## Zr3TiC2Sn2 (space group P3m1), +2.4% axial strain in the [11-20] direction
r2SCAN+SOC results
density of states within about 0.2 eV of the Fermi level: 0.410 states/eV per atom

## Na2InBS4 (space group I-4)
RPA@r2SCAN results
formation energy: -1.03 eV/atom

## VMo2Se6 (space group P-31m)
BEEF-vdW results
formation energy: -0.49 eV/atom

## Ba2RuMgN (space group P4/mmm)
SevenNet-0 (machine-learned potential) results
elastic constant C44: 10.77 GPa
Poisson's ratio (Hill average): 0.338
longitudinal speed of sound in a polycrystal: 3.730 km/s
transverse speed of sound in a polycrystal: 1.846 km/s
elastic Debye temperature: 201.1 K